Calculated properties

According to r2SCAN meta-GGA, intermetallic Ti4WIr3 (I4/mmm) has a resistivity–mean free path product along the worst axis of 25.7 ×10⁻¹⁶ Ω m². According to r2SCAN meta-GGA, NiPt8Cu2 (C2/m) has a resistivity–mean free path product along the worst axis of 16.5 ×10⁻¹⁶ Ω m² and a transport spin polarization of 16 %.